Calculated properties

Compound, Symmetry, Case, Method, Remark, Mean atomic volume [Å^3/atom]
AlInPAs, Pmm2, -, LAK, -, 25.0
PdSrH4, Immm, -, DFT (r2SCAN), -, 12.3
Zr2Cd3, P4/nmm, -, r2SCAN+SOC, -, 21.4
ZrSiC2, P63mc, -, DFT (r2SCAN), -, 13.4
silver(II) sulphate, P-1, -3% biaxial strain in the (010) plane, DFT (r2SCAN), -, 13.3
K5ClI4, Immm, -, DFT (r2SCAN), -, 41.9
GeMoCSn, P-4m2, -, DFT (PBEsol), -, 18.7
Zn3Pd2Ti, P4mm, -, DFT (r2SCAN), -, 14.5
AlInSc2N4, R-3m, -, DFT-LDA, -, 10.5
Zn3MnO4, P-43m, -, DFT (r2SCAN), -, 12.1
BiSbAs2, R3m, +0.5% uniaxial strain along [1-100], DFT-LDA, -, 26.7
Mn2Mo, Fmmm, -, r2SCAN+rVV10, doubtful, 14.2